Simulation summary

Within BLYP, CuAgCdGeS2Se2 (C2) (remark: doubtful: the gap is so narrow that the bands may be crossed or inverted) is found to have a calculated Eg of 0.1 eV.
Within mBJ, FeRuAl6 (Pmn21) (remark: doubtful: the gap is so narrow that the bands may be crossed or inverted) is found to have a calculated Eg of 0.1 eV.
BaRh4Sn6(001) surface (I-42m, #121) (slab thickness = 9.6 Å) was studied in HSE12s, where its calculated Eg equals 0.0 eV.
Zn2CdHgAs8 (C222, #21) was studied in DFT (PBEsol), where its calculated Eg equals 0.0 eV.